DFT results

* rhombohedral V3PO7 [R3m, #160], (11-20) face, 12.0 Å film: HSE06 computed electronic band gap 2.52 eV
* hexagonal LaNi3Cu2 [P6/mmm, #191], V_Cu^0 defect, 36-atom cell: r2SCAN mean density of states in a window of roughly ±0.4 eV centred on EF 0.661 states/eV per atom
* monoclinic Mg8Pt2Ni [C2/m, #12], (110) face, 12.8 Å film: SOGGA (remark: doubtful: it includes the strain energy of another functional's geometry) specific surface energy 1.16 J m⁻²
* WMo2Ru3 [P-6m2]: PET-OMat-S (machine-learned potential) volume 14.8 Å³ per atom
* rhombohedral V3Cr2Al2 [R-3m, #166], (11-20) face, 10.5 Å film: MACE-MPA-0 (machine-learned potential) specific surface energy 2.06 J m⁻²
* monoclinic GaAlPAs [Cm, #8]: HSE06 computed electronic band gap 2.10 eV
* orthorhombic Ag7Al3 [Pmm2, #25], (110) face, 9.4 Å film: vdW-DF3-opt2 workfunction 4.70 eV
* tetragonal NbFeIr2 [P4/mmm, #123], Fe_Nb^0 defect, 32-atom cell: r2SCAN mean density of states in a window of roughly ±0.4 eV centred on EF 0.744 states/eV per atom, degree of spin polarisation around EF -26.08 %, net spin magnetisation per cell 25.72 Bohr magnetons, largest local magnetic moment (spin contribution) 3.340 Bohr magnetons
* monoclinic GdO2 [C2/m, #12], (010) face, 7.8 Å film: PBEsol CBM depth below vacuum 1.92 eV
* monoclinic CsKZn2SbP [C2/m, #12]: r2SCAN volume 30.0 Å³ per atom
* Pt3Au [C2/m], Ag substituting for Au, 1 in 9: r2SCAN substitutional energy -0.28 eV
* triclinic K6CuSi2O8 [P-1, #2], P_O defect (site 4 of 4), 1 in 16: vdW-DF2 (remark: doubtful: the run may have ended in a false, metastable or unconverged electronic or spin state) net spin magnetisation per cell 0.919 Bohr magnetons, largest local magnetic moment (spin contribution) 0.307 Bohr magnetons